a mean-field microkinetic model on rev-vdW-DF2 (worse than guessing on published processes) gives Rh-on-Rh(111) thermal ALD (Rh(EtCp)(CO)2 → O3 → H2) (doses: 10 Pa for 2 s then 100 Pa for 10 s then 100 Pa for 10 s, with 5 s purges) (remark: this model missed its lab check; depends on steps whose barriers are unknown; the model has no sink for the precursor's carbon, so any that stays limits growth; no sign that the precursor is stable; the precursor may go on decomposing, so the real window may end far lower; the film may be impure; by-products leave only because the model's crowding weakens their binding) an upper bound of the ALD temperature window, 50–400 °C scan of 400 °C.
r2SCAN + transition-state theory gives interstitial H in amorphous Ga-Zn oxide (Ga:Zn = 1:5) (150-atom sample no. 2) (remark: a learned potential made the glass; the activation energy is too high, to judge by measurements) an activation energy of the defect's diffusivity at charge +1, 100 to 400 °C of 1.16 eV and a log10 of the diffusion pre-exponential factor D_0 in cm²/s, charge state +1, 100 to 400 °C of -1.6.
RPBE//r2SCAN+rVV10 gives the reaction SiH3* + H* → SiH2* + H2(g) (elimination from an adsorbed fragment; the group's H leaves with the other site's H, and its Si atom bonds to that site) at neighbouring atoms of two dimers in one row (Ge-SiH3 and Ge-H) on H/Si(001)-(2×1), H-covered everywhere but the reaction site (lateral cell area of 2.36 nm²) (remark: not checked against measurements) an energy change of reaction, final state = separated products of 0.85 eV, a reaction energy to the adsorbed products, before desorption of 0.87 eV and an E_des of the gaseous product of -0.03 eV.
r²SCAN gives a Ga atom (bonded to 4 O; 3.39 Å from the defect) at an O vacancy (charge 0; the missing O was bonded to 2 In and 1 Zn; nearest metals In at 1.6 Å, In at 2.3 Å, Ga at 2.8 Å, Zn at 2.9 Å and Ga at 3.4 Å) in amorphous InGaZnO_x (In/Ga/Zn molar ratio 3/2/1) (remark: not checked against measurements; a learned potential made the glass; with the core hole its sign may differ) a ΔE_B(Ga 1s, initial state) with respect to the pristine-film Ga average of -0.32 eV and an initial-state Ga 1s core-level binding energy shift relative to the same atom in the defect-free structure of 0.34 eV.
r2SCAN-D4//ωB97X-D3(BJ) predicts that the gas-phase electron-impact dissociative ionization e + Ni(O)H → NiH⁺ + O + 2e (remark: not checked against measurements; a ground state's spin is unsure) has a thermochemical reaction threshold ΔE(0 K) of 12.07 eV.
ωB97M-V//ωB97X-D3(BJ) gives the gas-phase dissociative ionization e⁻ + RhCp(CNMe) → RhCp + CNMe⁺ + 2 e⁻ (CNMe: methyl isocyanide) (remark: not checked against measurements; a ground state's spin is unsure) a thermochemical reaction threshold ΔE(0 K) of 13.11 eV.
r²SCAN gives a Zn atom (bonded to 3 O; 3.17 Å from the defect) at an O vacancy holding one H (charge +1; as H on metal; the missing O was bonded to 2 Ga and 1 Zn; nearest metals Ga at 1.9 Å, Zn at 2.7 Å, Ga at 3.1 Å, Zn at 3.2 Å and Ga at 3.3 Å) in amorphous InGaZnO4 of low density (5.24 g/cm³) (remark: not checked against measurements; a learned potential made the glass; without the cell's charged background, about 0.2 eV higher per unit of positive charge; with the core hole its sign may differ) a ΔE_B(Zn 1s, initial state) with respect to the pristine-film Zn average of 0.80 eV and an initial-state Zn 1s core-level binding energy shift relative to the same atom in the defect-free structure of 0.10 eV.
HSE06+rVV10 on r2SCAN+rVV10 geometries predicts that single Pt atom on freestanding 1H-MoTe2 monolayer with an Te divacancy formed by removing the top and bottom Te atoms of one column (remark: not checked against measurements; a trap on the path costs more to leave; leaving the opening costs more) has a permeation barrier across the sheet, referenced to the landing site of 0.33 eV.
ωB97X-D3(BJ) gives gaseous SeMeBr⁻ (doublet, anion of: bromo(methyl)selenium) a ZPE correction of 1.017 eV, a lowest vibrational frequency in the harmonic approximation of 99 cm⁻¹ and a highest normal-mode frequency (harmonic) of 3168 cm⁻¹.
r2SCAN-D4/SMD//B3LYP-D4 gives the aqueous oxidation of the Si-Si bond of SiH-Si at a corner of a ten-atom cage cut from silicon and capped with H, as on a (111) face (a cluster model of silicon) by peracetic acid (3 further explicit waters, etchant at 1 mol/L, one-step oxidation) (remark: this method missed its lab check) a Gibbs free energy of the reactant complex relative to the separated reactants at 25 °C of 24.1 kJ mol⁻¹, a Gibbs energy of the transition state relative to the separated reactants (2 Si-O bonds form, Si-Si breaks, O-O breaks and H transfer, 25 °C) of 77.2 kJ/mol and a Gibbs free energy change from the separated reactants to the product complex at 25 °C of -425.0 kJ mol⁻¹.
rev-vdW-DF2 gives the reaction Ru(Me-amd)* → Ru(CH3NC(CH3)NCH2)* + H* on Ru(10-15) (Me-amd: N,N'-dimethylacetamidinate) a breaking C-H bond distance at the TS of 1.51 angstrom, a modulus of the imaginary harmonic frequency of the transition structure on a rigid slab of 936 cm⁻¹, a net adsorbate charge at the transition state from Bader analysis of -0.22 e and a ZPE difference between transition state and initial state of -0.15 eV.
r2SCAN+rVV10 predicts that ZrO2 (polar orthorhombic Pca2₁) doped with Sr on 3.12% of the cation sublattice and charge-balanced by vacancies on 1.56% of O sites ((111) thin film under -2% epitaxial strain, equal biaxial, one Zr31SrO63 SQS supercell, single-domain, Cartesian 1 along the longest lattice vector of the polar cell, 3 along +P with fluorite as the zero of polarization) (remark: not checked against measurements) has a C11 of 400 GPa, a C22 of 367 GPa, a C33 of 349 GPa, a C23 of 119 GPa, a C13 of 126 GPa and a C12 of 164 GPa.